Task: estimate the hybrid DFT (HSE06) result for a neutral O vacancy (6-fold site) in Pm2O3 [P-3m1] (30-atom cell) (remark: 4f levels left out).
Answer: computed largest energy gap near the Fermi level 3.262 eV and computed electronic gap between occupied and empty levels 1.645 eV

Task: estimate the DFT-LDA result for SrCaSi [F4̄3m].
Answer: computed largest energy gap near the Fermi level 0.398 eV and computed electronic gap between occupied and empty levels 0.398 eV